At the r²SCAN level, a neutral aluminum vacancy in rhombohedral yttrium monoaluminate in R32, rhombohedral (calculated in a cell of 40 atoms) shows a theoretical largest spacing between adjacent energy levels near the Fermi level of 4.316 eV and a theoretical energy gap between occupied and unoccupied states of 0.074 eV.